Computed values

- LaMgCrSnO6 [#7]: r²SCAN+U magnetic polarization J 0.30 T
- Co3(PO4)2·8H2O [#12]: r²SCAN+U+rVV10 average Bader charge of Co 1.46 e, average Bader charge of H 0.64 e, average Bader charge of P 3.86 e, average Bader charge of O -1.39 e
- Ba5PuS6 [C2/m]: r²SCAN+rVV10 formation energy -2.35 eV/atom
- Hf8Fe2Pt [C2/m]: DFT-r2SCAN number of electrons in occupied 5d states per Hf atom 3.1, DOS-weighted average of E − EF over occupied Hf 5d states -1.99 eV, number of electrons in occupied 3d states per Fe atom 6.9, DOS-weighted average of E − EF over occupied Fe 3d states -1.74 eV, number of electrons in occupied 5d states per Pt atom 8.8, DOS-weighted average of E − EF over occupied Pt 5d states -4.36 eV